TiN, Cl incorporated on the N sublattice, 1 in 16
functional: GGA-PBEsol
ΔE_sub: 4.01 eV

zinc-blende SiC, Al incorporated on the Si sublattice, 1 in 27
functional: GGA-PBE
ΔE_sub: 1.68 eV

LaAgPb5 (P4/mmm), Ca incorporated on the La sublattice, 1 in 4
functional: GGA-PBEsol
ΔE_sub: 0.25 eV

CePd2Si2 (I4/mmm), Al substituting for Si, under -1.6% of biaxial strain in the (001) plane, 1 in 10
functional: SevenNet-l3i5 (machine-learned potential)
ΔE_sub: 0.37 eV

Hf3ZrSe8 (P-3m1), P substituting for Se (site 3 of 4), 1 in 24
functional: PBE+D3(BJ)
ΔE_sub: 1.82 eV

Si3Ge5 (P-43m), N incorporated on the Ge sublattice (next to 4 Ge), 1 in 20
functional: GGA-PBEsol
ΔE_sub: 1.69 eV

Ge2SiN4 (Pm), Al substituting for Ge (site 2 of 4), 1 in 8
functional: PET-OMat-S (machine-learned potential)
ΔE_sub: -1.54 eV

PdNiSi2 (P21/m), Au incorporated on the Pd sublattice, 1 in 8
functional: r²SCAN+rVV10+SOC
remark: doubtful: it includes the strain energy of another functional's geometry
ΔE_sub: 1.35 eV

WMoSe2Te2 (P-6m2), I incorporated on the Se sublattice, 1 in 8
functional: GGA-PBE
remark: doubtful: it includes the strain energy of another functional's geometry
ΔE_sub: 1.88 eV

Ga4N3P (P3m1), Mg incorporated on the Ga sublattice (site 2 of 4), 1 in 16
functional: GGA-PBEsol
ΔE_sub: -1.24 eV

BaGe (Cmcm), Ca incorporated on the Ba sublattice, 1 in 16
functional: DFT-LDA
ΔE_sub: 0.11 eV

ZnCd3Se2Te2 (P3m1), In substituting for Cd (next to 4 Te), 1 in 12
functional: PW91
remark: doubtful: it includes the strain energy of another functional's geometry
ΔE_sub: 0.51 eV

Rb2Sc2Bi2S (I4/mmm), Sn substituting for Bi, 1 in 10
functional: GGA-PBE
ΔE_sub: 0.60 eV

cubic BaSnO3 (Pm-3m), Pb substituting for Ba, 1 in 7
functional: PET-OMAD-S (machine-learned potential)
ΔE_sub: 4.27 eV

Al4P3Sb (R3m), Ge incorporated on the Al sublattice (site 4 of 4), 1 in 16
functional: GGA-PBEsol
ΔE_sub: 1.62 eV

RuNiSi4 (P4/mmm), Mn incorporated on the Ru sublattice, 1 in 4
functional: r²SCAN
remark: doubtful: it includes the strain energy of another functional's geometry
ΔE_sub: 0.86 eV